Within r2SCAN meta-GGA, the (101) surface of orthorhombic tantalum iridium boride (TaIrB₃) in Cmcm is found to have a work function of 4.76 eV.

Within r2SCAN meta-GGA, rhombohedral intermetallic BaPdPt₂(0001) in R3̄m is found to have a work function of 2.11 eV.

Within r2SCAN meta-GGA, trigonal intermetallic Mn₂FeRh₃(101̄2) in P3̄m1 is found to have a work function of 4.48 eV.

The (100) surface of cubic copper sulfide (Cu₇S₄) in P4̄3m was studied in r2SCAN meta-GGA, where its work function equals 5.37 eV.

The (101̄) surface of monoclinic rhodium tin arsenide (Rh₂SnAs) in P2₁ was studied in r2SCAN+rVV10, where its work function equals 4.64 eV.

Within r2SCAN meta-GGA, tetragonal ZrGeTe(001) in P4/nmm is found to have a work function of 4.77 eV.

Within r2SCAN meta-GGA, the (102) surface of tetragonal chromium rhenium boride (Cr₄ReB₃) in I4/mcm is found to have a work function of 4.52 eV.

Within r2SCAN+rVV10, the (112) surface of tetragonal scandium platinum tin telluride (Sc₂Pt₂SnTe) in P4̄m2 is found to have a work function of 4.04 eV.